Calculated properties

CoCu2 (P-3m1) | WC | net magnetization 0.51 μ_B/atom
orthorhombic CrAsSe (Pca2₁), spins parallel | HSE06 hybrid DFT | net magnetization 1.00 μ_B/atom
tetragonal RhCo₃Ni₂Cu₆ (I4/mmm) | DFT-LDA | net magnetization 0.52 μ_B/atom
hexagonal U₃O₈ (P-62m), started as P-62m | r2SCAN meta-GGA | net magnetization 0.18 μ_B/atom
hexagonal MnGeN₂ (P6₃/mmc) | MS2 | net magnetization 0.68 μ_B/atom
tetragonal URh₂Ge₂ (I4/mmm), +2.4% uniaxial strain along [100], other dimensions held | PBEsol+SOC | net magnetization 0.00 μ_B/atom
cubic Mn₂FeAs (F-43m), +1% biaxial strain in the (110) plane | BEEF-vdW (remark: doubtful) | net magnetization 0.75 μ_B/atom
monoclinic Mg₅VO₆ (C2/m) | LAK | net magnetization 0.25 μ_B/atom
rhombohedral MgFeCl₆ (R-3), spins alternating (10-11) planes | DFT (PBEsol) | net magnetization 0.00 μ_B/atom
tetragonal CrRePt₆ (P4/mmm) | r2SCAN meta-GGA | net magnetization 0.69 μ_B/atom
hexagonal ordered W₀.₅Mo₀.₅Co₃ (P-6m2) | DFT-LDA | net magnetization 0.15 μ_B/atom
rhombohedral Co₂Cu₅ (R-3m) | DFT-LDA | net magnetization 0.44 μ_B/atom